Computed values

greenockite (cadmium sulphide) | PBEsol | theoretical minimum direct band gap 1.085 eV; vs observed: band gap = 2.42 eV (wurtzite, at Γ)
tetragonal Ba2TiSnO6 (space group P4/mmm, tetragonal) | PBEsol | D_calc 6.708 g cm⁻³ | mean nearest-neighbor separation 2.163 Å